[r2SCAN meta-GGA] rhombohedral ZnSiAs2 (zinc silicon diarsenide) in R3m, #160 (remark: without LO-TO splitting): top optical phonon = 441 cm⁻¹